[r2SCAN meta-GGA] Ni2Si [Pnma], Br trapped at a vacancy of Ni, the lowest of the inequivalent Ni sites, Br next to 9 Ni and 1 Si, one Si atom moved from its own site to a site of Ni: ħω_min of the three Br normal modes (frozen host) = 19 meV, intermediate ħω of the three localized Br modes in a rigid host lattice = 19 meV, ħω_max of the three Br modes (fixed host) = 26 meV
[r2SCAN meta-GGA] IrSi [No. 62], Br diffusing interstitially, ground state Br on an Si site with that Si atom ejected, highest saddle for diffusion in the (001) plane, Br coordinated by 3 Ir and 3 Si, host Si relaxed off lattice sites: lower vibrational energy ħω of Br perpendicular to the migration path (host atoms fixed) = 25 meV, higher Br vibrational frequency ħω normal to the jump path in a rigid host lattice = 41 meV
[r2SCAN meta-GGA] AlNi3 [No. 221], one Br atom captured by the Ni monovacancy, Br with 8 Ni and 4 Al neighbors (remark: run without spin, though r2SCAN would give the crystal moments): ħω_min of the three Br normal modes (frozen host) = 11 meV, intermediate ħω of the three localized Br modes in a rigid host lattice = 18 meV, ħω_max of the three Br modes (fixed host) = 18 meV